| Crystal | Space group | Functional | Bulk modulus [GPa] |
|---|---|---|---|
| ordered W₀.₂₅Mo₀.₇₅N | P3m1 | PET-OMat-S (machine-learned potential) | 268 |